Simulation summary

formula, space group, system, method, a-axis lattice constant [Å], lattice parameter b [Å], c lattice constant [Å], average nearest-neighbor distance at the 4-coordinate dopant site [Å], per-atom volume change ΔV/V0 [%]
GeSi₈C, Imm2, "As incorporated on the Si sublattice (site 5 of 8), on 1 of 40 sublattice sites", DFT (r2SCAN), 3.717, 3.704, 26.35, 2.379, 0.077